Computed values

[DD-PBE0 on HSE06 geometries] Ge, Ga_Ge-Vac_Ge, at the measured lattice, charge 0, spin 1/2, about Cs symmetry, nucleus: Ge with 3 Ge at 2.48 to 2.53 Å, 3.58 Å from the atom with the most spin, mean of 2 alike (remark: sensitive to the k-mesh; rough, as it's sensitive to the k-mesh; the isotropic part lacks core polarization): ⁷³Ge isotropic HF parameter a = -31.8 MHz, ⁷³Ge anisotropic hf coupling A_aniso (A∥ = A_iso + 2A_aniso) = -1.48 MHz